Simulation summary

When the gas-phase reaction IrCp(vtms)(CO) → IrCp(CO) + SiMe3(vinyl) (vtms: vinyltrimethylsilane) is calculated with a collision-limit estimate on CCSD(T)//PBE0-D3(BJ) (remark: not checked against measurements; a ground state's spin is unsure), the log₁₀ of the upper-bound high-pressure-limit rate coefficient in s⁻¹ at 200 °C is -8.5, the log₁₀ of the upper-bound high-pressure-limit rate coefficient in s⁻¹ at 300 °C is -3.3 and the log₁₀ of the upper-bound high-pressure-limit rate coefficient in s⁻¹ at 400 °C is 0.3.
When F⁻-induced Si-O bond rupture with NH4⁺ present in the SiF3-OSi(OH)3 cluster model of SiO2 in aqueous media (with 3 extra water molecules treated explicitly, 1 mol L⁻¹ preassembled etchant, via an associative pathway) is calculated with B3LYP-D4/C-PCM (remark: this method missed its lab check), the increase in Gibbs energy at 25 °C across the pair of points setting the barrier in ωB97M-V is 41.6 kJ/mol.
We ran LAK on r²SCAN geometries on an O atom (bonded to 2 In and 1 Zn; 3.51 Å from the defect) at interstitial H (charge -1; as a hydroxyl; nearest metals In at 2.7 Å, In at 2.8 Å, Ga at 3.2 Å, In at 3.5 Å and Zn at 3.5 Å) in InGaZnO4 quenched into the amorphous state at 270 K ps⁻¹ (remark: such values missed their lab check; a learned potential made the glass; it may ionize in a larger cell; metals trap two of the electrons, and in HSE06 such forms are almost never as stable as charge +1) and found that its ¹⁷O quadrupole coupling constant (C_Q) is 5.18 MHz.
We ran r²SCAN+rVV10 on an unsupported (100) nanosheet comprising 6 cationic layers of orthorhombic Pca21-ZrO2 (polar axis c, 1×2 cell, bare, doped with 1 Ge for Zr per 51 Å² cell, dopants in the second cation layer) (remark: not checked against measurements; includes the doped film's leaving its phase; the k-mesh can miss a band edge) and found that its ionization energy of the surface near the dopants is 7.58 eV, its E_vac − E_VBM at the far surface is 7.63 eV, its χ (dopant-side surface) is 3.65 eV, its E_vac − E_CBM at the far surface is 3.69 eV and its calculated bandgap (counting any surface states) is 3.94 eV.
When the reaction [C2F3O2]* + HfCp(NMe2)3 → NMe2* + [C2F3O2]Hf(C5H5)(NMe2)2 (HfCp(NMe2)3 = (cyclopentadienyl)tris(dimethylamido)hafnium) at a full inhibitor layer of CF3COOH (bound by CF3COOH + NH2* → C2O2F3* + NH3; 3.4 per nm²), less one molecule per cell, on NH2/NH-terminated amorphous Si3N4 (4.3 NH2/nm², 4.3 NH/nm²) (1.16 nm² supercell) is calculated with ωB97M-V//r²SCAN+rVV10 (remark: not checked against measurements; its edge-sharing tetrahedra may be unusually reactive; one patch of a glass that a learned potential made; the slab has a lower form), the energy of the adsorbed products relative to the separated reactants is -1.57 eV and the energy of the separated products relative to the separated reactants is -0.69 eV.
When the reaction CCCHCHCCHO* + O* → CCCHCHCCO* + OH* on Mo(111) is calculated with RPBE//rev-vdW-DF2 (remark: not checked against measurements), the ΔE_rxn (species adsorbed separately) is -0.14 eV.
When a free-standing (100)-cut slab of Pbca TiO2 (brookite) containing 5 layers of metal atoms (indexed with a = 9.2 Å, b = 5.4 Å, c = 5.1 Å, no adsorbates) is calculated with r²SCAN+rVV10 (remark: not checked against measurements), the separation of cation layers 1 and 2 (layer 1 at the face with the higher vacuum level) is 2.204 angstrom, the separation of cation layers 2 and 3 (layer 1 at the face with the higher vacuum level) is 2.331 angstrom, the separation of cation layers 3 and 4 (layer 1 at the face with the higher vacuum level) is 2.220 angstrom and the separation of cation layers 4 and 5 (layer 1 at the face with the higher vacuum level) is 2.277 angstrom.
We ran HSE06 on r²SCAN geometries on the recoil ejection of O from the surface of fluorinated α-Al2O3(0001), with 15.3 bridging F per nm² (kick along the outward normal to the O atom, which has 4 O-Al bonds to the surface and lies 2.07 Å below the highest atom, 1.37 nm² cell at 0 K) (remark: not checked against measurements) and found that its neutral O removal energy at frozen geometry is 9.94 eV.